At the DFT-r2SCAN level, D024 TiPt<sub>3</sub> [P6<sub>3</sub>/mmc, hexagonal] shows a one-dimensional r.m.s. amplitude of vibration of titanium atoms at 0 K of 0.043 Å and a one-dimensional r.m.s. amplitude of vibration of platinum atoms at 0 K of 0.029 Å.
At the r²SCAN+U level, Zn2CoWO6 [R3] (at 300 K) shows a cubic anharmonic force as a percentage of the harmonic force at classical thermal displacements of 16, a percentage contribution of four-phonon processes to the scattering of heat-carrying phonons of 16 and a percentage of lattice thermal conductivity from wave-like tunnelling of 22.
According to DFT-r2SCAN, Sc4Zr3O12 [P-1] has a phonon cutoff frequency of 755 cm^-1, a frequency of the highest longitudinal optical (LO) mode at the Γ point of 755 cm^-1, an average phonon wavenumber of 367 cm^-1, a Debye temperature from the mean phonon frequency of 704 K, a widest gap in the phonon density of states of 0 cm^-1 and a ZPE of 68.2 meV/atom.
According to DFT-r2SCAN, LiBaBS3 [P21/c] has an averaged Li self-IFC of 40 N/m, an averaged Ba self-IFC of 57 N/m, an averaged B self-IFC of 287 N/m and an averaged S self-IFC of 149 N/m.